Crystal & Symmetry & Theory & c-axis lattice parameter [angstrom] & Calculated density [g/cm³] & Average distance from each atom to its closest neighbor [angstrom] & W–neighbour distance averaged over the 6 closest atoms [angstrom] \\
\hline
Ta4WC5 & C2/m & r2SCAN meta-GGA & 12.97 & 14.61 & 2.217 & 2.200 \\